First-principles data

compound & space group & system & method & remark & result \\
\hline
Mg$_2$Ni$_3$P & No. 166 & orientation-averaged, single crystal, diffuse surface scattering (p = 0) & r²SCAN + a Boltzmann size-effect model & not checked against measurements; its bulk resistivity comes from a calculation that missed its lab check & resistivity at 295 K for a film thickness of 5 nm 34.2 uOhm cm; resistivity at 295 K for a film thickness of 10 nm 27.1 uOhm cm; resistivity at 295 K for a film thickness of 20 nm 23.4 uOhm cm; resistivity at 295 K for a film thickness of 50 nm 21.2 uOhm cm \\
YNi4B & P6/mmm & averaged over orientations, single crystal with fully diffuse surfaces & r²SCAN+SOC + a Boltzmann size-effect model & not checked against measurements; its bulk resistivity comes from a calculation that missed its lab check & resistivity at 295 K for a film thickness of 5 nm 43.5 uOhm cm; resistivity at 295 K for a film thickness of 10 nm 33.2 uOhm cm; resistivity at 295 K for a film thickness of 20 nm 27.7 uOhm cm; resistivity at 295 K for a film thickness of 50 nm 24.5 uOhm cm \\
MoPt2 & Immm & (010) top surface, current in that plane and perpendicular to [100], single crystal with fully diffuse surfaces & PBEsol + a Boltzmann size-effect model & not checked against measurements; its bulk resistivity comes from a calculation that missed its lab check; the lattice has imaginary phonons at 295 K in one or more functionals & resistivity at 295 K for a film thickness of 5 nm 42.7 uOhm cm; resistivity at 295 K for a film thickness of 10 nm 33.9 uOhm cm; resistivity at 295 K for a film thickness of 20 nm 29.2 uOhm cm \\
LaPt & No. 63 & orientation-averaged, single crystal, diffuse surface scattering (p = 0) & r²SCAN + a Boltzmann size-effect model & not checked against measurements; its bulk resistivity comes from a calculation that missed its lab check & resistivity at 295 K for a film thickness of 5 nm 31.3 uOhm cm; resistivity at 295 K for a film thickness of 10 nm 25.3 uOhm cm; resistivity at 295 K for a film thickness of 20 nm 22.2 uOhm cm; resistivity at 295 K for a film thickness of 50 nm 20.5 uOhm cm \\
CaCo$_2$Si$_2$ & No. 139 & (101)-oriented single crystal, current in the (101) plane at 90° to [010], completely diffuse boundary scattering at the surfaces & r²SCAN + a Boltzmann size-effect model & not checked against measurements; its bulk resistivity comes from a calculation that missed its lab check & resistivity at 295 K for a film thickness of 5 nm 21.7 uOhm cm; resistivity at 295 K for a film thickness of 10 nm 15.3 uOhm cm; resistivity at 295 K for a film thickness of 20 nm 11.9 uOhm cm \\
D011 Al$_3$Ni & - & (111) surface orientation, [10$\bar{1}$] transport direction, no grain boundaries, purely diffuse surface scattering & r²SCAN + a Boltzmann size-effect model & not checked against measurements; its bulk resistivity comes from a calculation that missed its lab check & resistivity at 295 K for a film thickness of 5 nm 33.3 uOhm cm; resistivity at 295 K for a film thickness of 10 nm 24.3 uOhm cm; resistivity at 295 K for a film thickness of 20 nm 19.3 uOhm cm \\
LuOs2Si2 & I4/mmm & (001) top surface, current in that plane and perpendicular to [100], single crystal with fully diffuse surfaces & r²SCAN + a Boltzmann size-effect model & not checked against measurements; its bulk resistivity comes from a calculation that missed its lab check & resistivity at 295 K for a film thickness of 5 nm 30.5 uOhm cm; resistivity at 295 K for a film thickness of 10 nm 26.1 uOhm cm; resistivity at 295 K for a film thickness of 20 nm 23.7 uOhm cm \\
α-ThSi2-type LaSi$_2$ & No. 141 & (100)-oriented single crystal, current in the (100) plane at 90° to [010], completely diffuse boundary scattering at the surfaces & r²SCAN + a Boltzmann size-effect model & not checked against measurements; its bulk resistivity comes from a calculation that missed its lab check & resistivity at 295 K for a film thickness of 5 nm 42.1 uOhm cm; resistivity at 295 K for a film thickness of 10 nm 32.7 uOhm cm; resistivity at 295 K for a film thickness of 20 nm 28.1 uOhm cm \\